{"compound": "Li3La8CuNb4O24", "space_group": "#2", "method": "r2SCAN", "mass per unit volume [g/cc]": 6.21, "E_compound − E_competing phases [meV atom⁻¹]": 30, "E_coh per atom [eV atom⁻¹]": 6.58}
{"compound": "LiCuAl2S4", "space_group": "#36", "method": "r2SCAN", "mean atomic volume [Å^3/atom]": 18.9}
{"compound": "NaInSi2P4", "space_group": "#82", "system": "Al_Si", "method": "r2SCAN, against HSE06's band edges", "donor ionization energy ΔED from the conduction band edge [eV]": 0.64, "acceptor energy level EA measured from the top of the valence band [eV]": 1.00, "distance of the deepest charge transition level from the closer band edge [eV]": 0.64, "defect-related photoluminescence (PL) peak energy [eV]": 0.92, "classical barrier for nonradiative carrier capture [eV]": 1.36}
{"compound": "LaIrO3", "space_group": "#62", "method": "r2SCAN, quasi-harmonic to first order", "mean linear thermal expansion coefficient at 300 K from r2SCAN [ppm/°C]": 6.4, "average linear thermal expansion coefficient from 300 to 1000 K calculated with r2SCAN [ppm/°C]": 7.5, "average Grüneisen parameter at 300 K (r2SCAN)": 1.43, "constant-volume thermal pressure coefficient at 300 K from the r2SCAN functional [MPa/K]": 3.74}
{"compound": "RePd2", "space_group": "P-3m1", "method": "r2SCAN", "bulk modulus K [GPa]": 248}
{"compound": "Cs3Bi2Cu3O6", "space_group": "#166", "method": "HSE06", "calculated E_gap [eV]": 2.78}
{"compound": "Hf2Se3(111) slab", "space_group": "#70", "method": "r2SCAN", "specific surface energy [J/m2]": 0.57}
{"compound": "Ca5Bi2I4", "space_group": "#10", "method": "r2SCAN+rVV10", "net magnetic moment μ [μ_B/atom]": 0.00}
{"compound": "Sr3TeO6", "space_group": "#205", "method": "PBEsol", "net magnetic moment μ [μ_B/atom]": 0.00}
{"compound": "Sr2SnSe5", "space_group": "P21212", "method": "r2SCAN+rVV10", "mass per unit volume [g/cc]": 5.30, "E_compound − E_competing phases [meV atom⁻¹]": -21, "E_coh per atom [eV atom⁻¹]": 4.00, "observed": "density 5.34 g/cm³ (orthorhombic, 200 K, X-ray density)"}
{"compound": "W3NiGa2C(111) slab", "space_group": "#227", "system": "no spin", "method": "PBEsol", "specific surface energy [J/m2]": 2.35}
{"compound": "CdAlSbS", "space_group": "#160", "method": "HSE06", "calculated E_gap [eV]": 1.05}
{"compound": "Lu3YN4", "space_group": "#194", "method": "HSE06", "calculated smallest direct gap [eV]": 2.04, "calculated electronic band gap Eg with SOC included [eV]": 1.55}
{"compound": "SrBiAlTiO6", "space_group": "R3", "method": "r2SCAN", "modulus of elasticity in shear [GPa]": 81, "modulus of elasticity in tension [GPa]": 201}
{"compound": "Rb3LiHf11Te24", "space_group": "#2", "system": "Cu_i", "method": "r2SCAN+rVV10", "volume change on inserting one Cu atom [Å^3]": -0.1, "change in total magnetic moment of the cell on adding one Cu atom [μ_B]": 0.00}
{"compound": "RaTiN2(101) slab", "space_group": "#122", "method": "r2SCAN+rVV10", "remark": "about 0.7 eV more on a face of like energy; the crystal distorts in a learned potential", "electron affinity at the semilocal level [eV]": -0.09, "semilocal IP [eV]": 2.02}